Simulation summary

Task: estimate the r2SCAN result for Sc6Ir2B (P21/c).
Answer: density ρ 6.49 g/cm^3, energy relative to competing phases 70 meV/atom, cohesive energy 5.66 eV atom⁻¹ and density of states at the Fermi level 0.74 per eV per atom